Computed values

According to G0W0 from r²SCAN, ZnAl4ON4 (space group P63mc) has a minimum direct G0W0 band gap (r2SCAN starting point) of 5.27 eV and a ΔEg (direct minus fundamental, G0W0 from r²SCAN) of 0.00 eV. At the Boltzmann transport at a constant relaxation time (r²SCAN's bands fitted to HSE06's, with spin-orbit coupling) level, scandium rhodium selenide (ScRhSe3) (space group R3c) (temperature: 600, bands: hse06, doping: 21) shows a S (n-type, 10²¹ cm⁻³, 600 K, constant τ) of -97 μV K⁻¹, an electron transport effective mass at 600 K and a carrier density of 10²¹ cm⁻³ of 0.82 mₑ, a complexity factor Nv*K* for n-type doping of 10²¹ carriers/cm³ at 600 K of 3.1, an n-type PF_max (600 K, τ = 10 fs) of 37.9 μW/(cm K²), a maximum n-type power factor along the best axis at 600 K (τ = 10 fs) of 40.0 μW/(cm K²) and an n-type power factor anisotropy at 600 K (best-axis peak over worst-axis value at the same doping) of 1.2.